Task: estimate the DFT-r2SCAN result for Cd₃ZnS₂Te₂ (R3m).
Answer: c13 33.68 GPa, c33 88.62 GPa, c44 13.91 GPa, Voigt-Reuss-Hill Poisson ratio ν_VRH 0.345, longitudinal wave velocity of the polycrystalline aggregate 3.756 km/s and transverse acoustic velocity v_T in polycrystalline form 1.827 km/s

Q: What does AM05 give for intermetallic Mo₃Co₄Sn₂ (P3̄m1)?
A: The computed E_gap is 0.0 eV.

Q: What does DFT-PBEsol give for Mg₂TiGeO₆ (C2/m)?
A: The computed smallest direct gap is 2.463 eV.

Task: estimate the DFT-PBEsol result for magnesium cadmium beryllium sulfide (Mg₄CdBeS₆) (P2/m).
Answer: enthalpy of formation -1.1 eV atom⁻¹

Q: What does PET-MAD-S 1.6 (machine-learned potential) give for AuGaCl4 (I-4) (remark: doubtful: it relaxed to a cell whose proportions differ from the given one's by over 8%)?
A: The softest optical mode frequency at q = 0 (negative if unstable) is -65.03 cm⁻¹.

Task: estimate the B3LYP result for AuIn3Sb2Te2 (P-4m2).
Answer: computed E_gap 0.5 eV

Task: estimate the DFT-HSE06 result for SnGeSe₂ (R3̄m) (+2% uniaxial strain along [11-20]).
Answer: computed E_gap 0.0 eV

Q: What does DFT (LDA) give for Ti2VSi3 (Amm2) (-1% biaxial strain in the (010) plane)?
A: The near-Fermi-level density of states (DOS, window half-width ≈ 0.2 eV) is 0.653 states/eV per atom, the energy relative to the unstrained structure is 1.915 meV atom⁻¹ and the average of the two in-plane principal stresses (tension taken as positive) is -2.279 GPa.

Q: What does PET-MAD-S 1.6 (machine-learned potential) give for intermetallic Sc₂RuAu (Fm3̄m) (on the lattice of Sc2RuPd)?
A: The longitudinal wave velocity of the polycrystalline aggregate is 4.693 km/s, the transverse acoustic velocity v_T in polycrystalline form is 2.047 km/s and the θ_D from the mean sound velocity is 268.8 K.

Q: What does DFT-PBEsol give for tricalcium aluminate (I4/mmm)?
A: The c13 is 64.25 GPa, the c33 is 266.9 GPa, the c44 is 74.74 GPa and the Voigt-Reuss-Hill Poisson ratio ν_VRH is 0.278.

Task: estimate the optPBE-vdW result for CuAu2Sn4 (R-3m).
Answer: near-Fermi-level density of states (DOS, window half-width ≈ 0.2 eV) 0.411 states/eV per atom

Q: What does HSE06+D3(BJ) give for niobium rhenium selenide (NbReSe₄) (Pm)?
A: The computed smallest direct gap is 1.677 eV and the hole conductivity effective mass (directional harmonic mean) is 0.898 m₀.

Task: estimate the DFT-PBEsol result for molybdenum ruthenium iridium oxide (MoRuIrO₆) (P3m1) (-3.6% biaxial strain in the (0001) plane).
Answer: near-Fermi-level density of states (DOS, window half-width ≈ 0.2 eV) 0.381 states/eV per atom, spin polarization near E_F 10.30 %, largest on-site spin moment 0.868 μB, energy relative to the unstrained structure 2.678 meV atom⁻¹ and average of the two in-plane principal stresses (tension taken as positive) 4.211 GPa

Q: What does DFT-PBEsol give for intermetallic Ir₃Co₅ (Pmm2)?
A: The spin polarization near E_F is 4.07 % and the largest on-site spin moment is 1.715 μB.

Task: estimate the PBEsol+D3(BJ) result for SiH2Br2 (C2/c) (at 2 GPa) (remark: doubtful: it relaxed to a cell whose proportions differ from the given one's by over 8%).
Answer: mean atomic volume 17 A^3/atom

Task: estimate the SCAN result for WVSTe₃ (P3m1) (on the lattice of WMoSTe3).
Answer: net spin moment 0.2 μB per atom

Task: estimate the DFT-PBEsol result for La2Fe17 (R-3m) (-2% biaxial strain in the (0001) plane).
Answer: lattice strain perpendicular to the (0001) planes 2.241 %

Task: estimate the r²SCAN+rVV10 result for tin rhenium sulfide (SnReS₄) (P3m1).
Answer: bulk modulus B 49 GPa

Q: What does HSE06+D3 give for CSe2 (P42/mnm)?
A: The theoretical density is 2.638 g/cm^3, the average nearest-neighbor distance is 1.686 Å, the cell parameter a is 5.795 Å, the cell length c is 6.373 Å and the average distance from the Se site to the atoms in its nearest-neighbour shell is 1.686 Å.

Q: What does DD-r²SCANH give for calcium gallium niobium oxide (Ca₂GaNbO₆) (I4/m)?
A: The computed E_gap is 6.0 eV.

Task: estimate the PET-OMat-S (machine-learned potential) result for intermetallic RuAl₅ (P4/mmm).
Answer: bulk modulus B 89 GPa

Task: estimate the DFT-HSE06 result for fluorite-type platinum dialuminide.
Answer: computed E_gap 0.0 eV
In the lab, PtAl2 (Fm-3m) shows a band gap of 0 eV (a metal, no gap).

Task: estimate the r²SCAN+rVV10 result for hafnium zirconium molybdenum germanide (HfZr₃Mo₂Ge₄) (Amm2).
Answer: near-Fermi-level density of states (DOS, window half-width ≈ 0.2 eV) 0.293 states/eV per atom

Task: estimate the DFT-r2SCAN result for Pb₃Be₄S₃Te₄ (R3m).
Answer: enthalpy of formation -0.5 eV atom⁻¹